DFT results

crystal; system; method; remark; result
elementary step cyclo[C(CH(CH3)2)CH(O)CHC(CH2)CHCH]* -> cyclo[C(C(CH3)2)CH(O)CHC(CH2)CHCH]* + H* on the Ru(0001) surface; -; optB88-vdW//rev-vdW-DF2; the same calculation in rev-vdW-DF2 missed its lab check; activation energy from the adsorbed reactant 0.82 eV
dissociation of adsorbed MoO2F2 into adsorbed MoOF2 and O on H-precovered Mo(110) (10.7 H atoms per nm²); 1.12 nm² of surface per periodic cell; RPBE//rev-vdW-DF2; only an estimate, as no saddle converged; "activation energy from the adsorbed reactant 0.27 eV; saddle-point energy with respect to the gaseous reactant -1.65 eV"